compound & space group & system & method & remark & net spin magnetic moment per cell [Bohr magnetons] & highest spin magnetic moment among all atomic sites [Bohr magnetons] \\
\hline
Ga$_2$Al$_2$P$_3$Sb & P3m1, No. 156 & Ge at the Al position (GeAl) (next to 3 P and 1 Sb), Ge doping level: 12.5% & r2SCAN+D3(BJ) & doubtful: the moment doesn't fit the electron count, so bands are partly filled on this k-mesh & 0.556 & 0.089 \\